Simulation summary

When a vanadium substitutional on Ga in cubic gallium antimonide is calculated with hybrid DFT (HSE06) (remark: an unsure finite-size correction; this method missed its lab check on levels), the no-phonon line energy for hole trapping by the defect in charge state -1 is 0.61 eV, the relaxation energy for hole capture in charge state -1 is 0.16 eV, the mean phonon energy Eph for capture of a hole by the -1 charge state is 16 meV, the Huang–Rhys factor S (lower bound, hole capture, q = -1) is 10.1, the classical hole capture barrier (q = -1) is 0.31 eV and the luminescence band maximum for radiative capture of a hole by the defect with charge -1 is 0.45 eV.
When a Pt substitutional on Mg (PtMg) in cubic magnesium cadmium telluride Mg3CdTe4 (space group P-43m) (ordered phase of the alloy) is calculated with hybrid DFT (HSE06), the no-phonon line energy for hole trapping by the defect in charge state -1 is 1.54 eV, the relaxation energy for hole capture in charge state -1 is 0.29 eV, the mean phonon energy Eph for capture of a hole by the -1 charge state is 17 meV, the Huang–Rhys factor S (lower bound, hole capture, q = -1) is 16.5, the classical hole capture barrier (q = -1) is 1.38 eV and the luminescence band maximum for radiative capture of a hole by the defect with charge -1 is 1.26 eV.
When a Sn substitutional on Zn (SnZn) in cubic magnesium zinc selenide MgZn7Se8 (space group F-43m) (chemically ordered alloy, 4b site, 4 Se neighbors, mean bond length 2.47 Å) is calculated with r²SCAN with HSE06 band edges, the ZPL of the conduction-band-to-defect transition (initial charge state +2) is 1.40 eV, the Franck–Condon shift for electron capture at charge +2 is 0.57 eV, the ⟨ħω⟩ (e⁻ capture, initial q = +2) is 23 meV, the Huang–Rhys factor S (lower bound, electron capture, q = +2) is 24.7, the classical CC-diagram barrier to nonradiative electron trapping by a defect of charge +2 is 0.30 eV and the PL band width W(300 K) for electron capture by the +2 state is 0.42 eV.
We ran hybrid DFT (HSE06) on a Pb substitutional on Cd (PbCd) in wurtzite cadmium selenide and found that its ZPL of the conduction-band-to-defect transition (initial charge state +1) is 0.91 eV, its Franck–Condon shift for electron capture at charge +1 is 0.36 eV, its ⟨ħω⟩ (e⁻ capture, initial q = +1) is 21 meV, its Huang–Rhys factor S (lower bound, electron capture, q = +1) is 17.0, its classical CC-diagram barrier to nonradiative electron trapping by a defect of charge +1 is 0.21 eV and its free-to-bound emission peak (radiative electron capture, initial q = +1) is 0.55 eV.
We ran DD-RSH-CAM on W on Al's site in InAl3As4 (space group P-43m) (an ordered alloy) and found that its no-phonon line energy for hole trapping by the defect in charge state 0 is 1.16 eV, its relaxation energy for hole capture in charge state 0 is 0.18 eV, its mean phonon energy Eph for capture of a hole by the 0 charge state is 29 meV, its Huang–Rhys factor S (lower bound, hole capture, q = 0) is 6.2, its classical hole capture barrier (q = 0) is 1.31 eV and its luminescence band maximum for radiative capture of a hole by the defect with charge 0 is 0.98 eV.
We ran DD-RSH-CAM on a Ti substitutional on C (TiC) in orthorhombic silicon carbodiimide nitride (space group Aea2) (remark: this method missed its lab check on levels) and found that its ZPL of the conduction-band-to-defect transition (initial charge state +1) is 4.94 eV, its Franck–Condon shift for electron capture at charge +1 is 1.26 eV, its ⟨ħω⟩ (e⁻ capture, initial q = +1) is 74 meV, its classical CC-diagram barrier to nonradiative electron trapping by a defect of charge +1 is 2.69 eV, its free-to-bound emission peak (radiative electron capture, initial q = +1) is 3.68 eV and its PL band width W(300 K) for electron capture by the +1 state is 0.76 eV.
We ran DD-RSH-CAM on a Re substitutional on Zn (ReZn) in orthorhombic magnesium zinc oxide MgZnO2 (space group Pmc21) (ordered phase of the alloy) and found that its no-phonon line energy for hole trapping by the defect in charge state +2 is 3.36 eV, its relaxation energy for hole capture in charge state +2 is 1.08 eV, its mean phonon energy Eph for capture of a hole by the +2 charge state is 76 meV, its Huang–Rhys factor S (lower bound, hole capture, q = +2) is 14.2, its classical hole capture barrier (q = +2) is 1.20 eV and its luminescence band maximum for radiative capture of a hole by the defect with charge +2 is 2.28 eV.
When Ag on Zr's site in PbZrO3 (space group Pbam) is calculated with r²SCAN with HSE06 band edges, the ZPL of the conduction-band-to-defect transition (initial charge state -2) is 2.54 eV, the Franck–Condon shift for electron capture at charge -2 is 1.15 eV, the ⟨ħω⟩ (e⁻ capture, initial q = -2) is 51 meV, the classical CC-diagram barrier to nonradiative electron trapping by a defect of charge -2 is 0.42 eV and the PL band width W(300 K) for electron capture by the -2 state is 0.66 eV.